Calculated properties

[DFT (PBEsol)] Ru6NiAl7 (space group R-3), Zn substituting for Al (next to 1 Ni and 7 Ru), 1 in 14: substitution energy = 1.58 eV